Simulation summary

- zincblende cadmium(II) telluride, uniaxial ε_[111] = +1%, ε_⊥ = 0: HSE06 hybrid DFT calculated smallest direct gap 1.350 eV; vs measured: unstrained CdTe (zinc blende, F-43m): band gap 1.5 eV
- Pb₂ZrTiO₆ (lead zirconate titanate 50/50) (space group P4mm): revTPSS (remark: doubtful: it includes the strain energy of another functional's geometry) formation energy -2.43 eV/atom
- Sn₃GeO₈ (space group C2/m): HSE06@PBE calculated band gap 2.70 eV
- MgGeO₂ (space group Pm): rev-vdW-DF2 mean electron effective mass 0.39 m_e